Calculated properties

| crystal | space group | system | method | remark | mean inverse phonon lifetime at 2 THz from defect-induced force-constant changes alone [ns⁻¹] | mean inverse phonon lifetime at 3 THz from defect-induced force-constant changes alone [ns⁻¹] | mean inverse phonon lifetime at 4 THz from defect-induced force-constant changes alone [ns⁻¹] | mean inverse phonon lifetime at 6 THz from defect-induced force-constant changes alone [ns⁻¹] | mean inverse phonon lifetime at 8 THz from defect-induced force-constant changes alone [ns⁻¹] | mean inverse phonon lifetime at 12 THz from defect-induced force-constant changes alone [ns⁻¹] |
|---|---|---|---|---|---|---|---|---|---|---|
| 3C-SiC | F-43m | Ti on Si's site, neutral, 1e20 defects/cm³ | r2SCAN + T-matrix and Boltzmann transport | this method missed its lab check | 0.12 | 0.63 | 2.1 | 15 | 77 | 26 |